Calculated properties

crystal  system  functional  remark  C 1s core-level binding energy (CLBE, from the surface's pre-adsorption vacuum level, aligned to one measured peak) [eV]
amorphous SiO2 with 4.1 OH per nm²  C atom (in C4H10OSi; bonded to 3 H and C) of the adsorbed product of the step O-H* + O-Si(nPr)(OMe)2* → (O)2Si(nPr)(OMe)* + MeOH (earlier: Si(nPr)(OMe)3 binds at O-H and loses OMe as MeOH), coverage 0.69 per nm²  HSE06 ΔSCF on r2SCAN+rVV10 geometries  its lab check passed, but had no case like this; one small patch, and a learned potential made the glass; the surface is metastable, as it has a lower form; the product may have lower forms  290.68